Computed values

Within SevenNet-0 (machine-learned potential), Ge₂SSeTe₂ (C2/m, monoclinic) (remark: doubtful: it relaxed to a cell whose proportions differ from the given one's by over 8%) is found to have a formation energy of -0.14 eV per atom.